{"compound": "Si(111), with one H on each top Si atom, then modified (H replaced by F: 7.8 per nm²)", "system": "recoil ejection of F from the surface, kick along the outward normal to the F atom, which has 1 F-Si bond to the surface and is outermost, 1.15 nm² cell at 0 K", "method": "PBEsol on r2SCAN geometries", "remark": "the same calculation in r2SCAN missed its lab check on differences between elements' cohesive energies", "frozen-atom removal energy (to take neutral F far away with every atom frozen) [eV]": 6.10}